{"compound": "an O vacancy near the interface of amorphous Al2O3 on β-Ga2O3(-201)", "system": "1.0 Å into the amorphous Al2O3 from interface 2, at a site bonded to 3 Al", "method": "HSE06", "remark": "one site in one model; a metastable level; this method missed its lab check", "thermodynamic transition level ε(+1/0) relative to the β-Ga2O3 VBM [eV]": 4.03, "transition level below conduction band of β-Ga2O3 (+1/0) [eV]": 0.16, "ε(+1/0) − E_VBM, a-Al2O3 [eV]": 3.32, "thermodynamic transition level (+1/0), energy below the conduction band minimum of amorphous Al2O3 [eV]": 2.12}